DFT results

cubic CTa (space group Fm-3m), random distribution of Cl on the C sublattice, 12.0 per 100 lattice sites, or 24% of the C sites
functional: PBEsol
remark: the lattice partly rebuilt itself on relaxing; a cell changed shape, which a film might not allow; not fully relaxed
typical nearest-neighbour Cl–Cl separation: 2.90 Å
typical separation of Cl from its nearest C neighbour: 3.01 Å
typical separation of Cl from its nearest Ta neighbour: 2.46 Å
typical nearest-neighbour C–C separation: 3.11 Å
typical separation of C from its nearest Ta neighbour: 2.10 Å
typical nearest-neighbour Ta–Ta separation: 2.88 Å

cubic CTi (space group Fm-3m), random distribution of Cl on the C sublattice, 12.0 per 100 lattice sites, or 24% of the C sites
functional: PBEsol
typical nearest-neighbour Cl–Cl separation: 2.97 Å
typical separation of Cl from its nearest C neighbour: 3.09 Å
typical separation of Cl from its nearest Ti neighbour: 2.33 Å
typical nearest-neighbour C–C separation: 3.08 Å
typical separation of C from its nearest Ti neighbour: 2.04 Å
typical nearest-neighbour Ti–Ti separation: 2.86 Å

cubic AlRu (space group Pm-3m), random distribution of Cl on the Ru sublattice, 2.8 per 100 lattice sites, or 6% of the Ru sites
functional: PBEsol
typical nearest-neighbour Cl–Cl separation: 5.51 Å
typical separation of Cl from its nearest Ru neighbour: 2.55 Å
typical separation of Cl from its nearest Al neighbour: 2.39 Å
typical nearest-neighbour Ru–Ru separation: 2.94 Å
typical separation of Ru from its nearest Al neighbour: 2.52 Å
typical nearest-neighbour Al–Al separation: 2.87 Å